Q: What does optB86b-vdW give for Fe4Pd4Ni (No. 139)?
A: The magnetic moment is 1.46 μB/atom.

Task: estimate the PET-MAD-S 1.6 (machine-learned potential) result for Ta7Ni (No. 139) (at 3 gigapascals).
Answer: volume 16.8 Å³/atom

Task: estimate the DFT-PBEsol result for Ti5Pb (Cmmm).
Answer: density of states within about 0.2 eV of the Fermi level 1.265 states/eV per atom

Q: What does DFT-r2SCAN give for CuZnHgBSe4 (I-4) (+1% uniaxial strain along [100], other dimensions held)?
A: The electron effective mass is 0.08 m_e.

Q: What does PBE0@PBE give for BiBr3 (No. 14) ([010] axis strained uniaxially by -1%)?
A: The computed smallest direct gap is 4.134 eV.

Task: estimate the MACE-MPA-0 (machine-learned potential) result for TiMnS8 (No. 89).
Answer: formation energy -0.32 eV/atom

Q: What does DFT-HSE06 give for MnS6F2 (No. 12)?
A: The computed band gap is 2.42 eV.

Q: What does DFT-r2SCAN give for RbKSc2P2O (No. 107)?
A: The density is 3.031 g/cm³, the mean distance to the nearest neighbour is 2.593 Å, the lattice constant a is 4.329 Å, the lattice constant c is 17.10 Å and the mean distance from the P site to its 4 nearest neighbours is 2.764 Å.

Task: estimate the DFT-r2SCAN result for TiAlRu (No. 51).
Answer: bulk modulus 152 GPa

Task: estimate the r²SCAN+rVV10 result for hexagonal BN (ε = +1.5% along [1-100], all other strain components zero).
Answer: computed band gap 4.03 eV
In the lab, unstrained BN (hexagonal (h-BN), P63/mmc) shows a band gap of 5.8 eV (reflection).

Task: estimate the DFT-PBEsol result for Pb2ZnTcO6 (No. 87) (remark: doubtful: a missing or small moment may come from starting with too little spin, or none).
Answer: formation energy -1.33 eV/atom

Q: What does HISS give for C8H5NiS5 (No. 4) (at 3 gigapascals)?
A: The computed band gap is 1.38 eV.

Task: estimate the DFT-r2SCAN result for Pb3ZnS3Se (No. 160).
Answer: hole mass (harmonic mean over directions) 0.204 m_e

Q: What does G0W0+BSE give for LaYAl2O6 (No. 123)?
A: The refractive index at 589 nm with excitons is 2.102.

Q: What does GLLB-SC give for β-acetonitrile (C2H3N) (Cmc21)?
A: The hole mass (harmonic mean over directions) is 2.335 m_e.

Task: estimate the SevenNet-0 (machine-learned potential) result for Ta7Mo (No. 123) (remark: without LO-TO splitting).
Answer: highest zone-center phonon 123 cm-1

Task: estimate the DFT-PBEsol result for BaPtGe2 (R-3m).
Answer: volume 23.0 Å³/atom

Task: estimate the DFT-r2SCAN result for Ti2VMo2 (No. 166).
Answer: volume 15.4 Å³/atom

Task: estimate the DFT-r2SCAN result for La2Y4Li5Au (No. 139).
Answer: volume 26.2 Å³/atom

Task: estimate the DFT-r2SCAN result for WRu8 (I4/mmm).
Answer: volume 13.8 Å³/atom

Q: What does DFT-PBEsol give for HfNbF6 (No. 225) (biaxially strained by +1% in the (111) plane)?
A: The volume is 17.5 Å³/atom.

Q: What does DFT-PBEsol give for UNCl (No. 129) (ε = +3% along [001], all other strain components zero)?
A: The magnetic moment is 0.67 μB/atom.

Task: estimate the PBEsol+SOC result for LuCoGa5 (No. 123).
Answer: density of states within about 0.2 eV of the Fermi level 0.272 states/eV per atom

Task: estimate the PBEsol+DMFT result for Nb2Co7 (No. 12) (biaxially strained by -1.6% in the (100) plane).
Answer: largest lasting moment of a d shell in the paramagnet 0.398 μB, largest instantaneous moment of a d shell 1.745 μB and mass enhancement of the quasiparticles 1.575